Calculated properties

crystal, symmetry, case, functional, remark, result
Cs1 F3 Sr1, "Pm-3m, No. 221", "K dopant on a Sr site (K_Sr), 1 in 8", PET-OMat-S+D3(BJ) (machine-learned potential), -, substitutional energy 5.3 eV
SnSi13, Imm2, "B substituting for Si (site 1 of 7), 1 in 26", HSE, -, calculated max. energy gap near EF 0.474 eV; calculated E_gap (HOMO-LUMO) 0.000 eV
Cu2GaAlS2Se2, C2, "Cl substituting for S, 25% Cl", DD-RSH-CAM, doubtful, total magnetic moment per cell 0.500 μ_B; highest spin moment of any atom 0.141 μ_B
Ca3 In4 Mg7, "P-1, No. 2", "Ba dopant on a Ca site (Ba_Ca) (18-fold site), 1 in 6", MACE-MPA-0 (machine-learned potential), -, substitutional energy -0.1 eV
Al1 Ba1 Mg1 Pd1, "R3m, No. 160", "Ge dopant on an Al site (Ge_Al), 1 in 8", MS-PBEl, -, electronic density of states near the Fermi level (within about 0.4 eV) 0.687 states/eV per atom
As1 Ge1 Sb1 Sr2, "P-1, No. 2", -, r²SCAN, -, E_form -0.9 eV atom⁻¹
Ga2 Mg2 S5, "P-3m1, No. 164", "neutral interstitial H (H_i), 36-atom cell, from the pure elements", rVV10, -, E_f 1.5 eV
ζ-Cu10Sn3, "P63/m, No. 176", "Cd dopant on a Sn site (Cd_Sn), 1 in 6", HISS, doubtful, electronic density of states near the Fermi level (within about 0.4 eV) 0.153 states/eV per atom
lacunar spinel V4GeSe8(001) surface, "F-43m, No. 216", 10.0 Å film, BLYP, doubtful: it includes the strain energy of another functional's geometry, surface energy -0.1 J m-2
Al2 C1 Ta3, "P4132, No. 213", "Mo dopant on a Ta site (Mo_Ta), 1 in 12", MS-B86bl, doubtful, substitutional energy 0.5 eV
Bi1 Pd1 Se1, "P213, No. 198", "Sn dopant on a Pd site (Sn_Pd), 1 in 8", HSE, -, substitutional energy 1.2 eV
LaNi2In, R-3m, "(11-20) surface, 6.6 Å film", GGA-PBEsol, -, surface energy 1.3 J m-2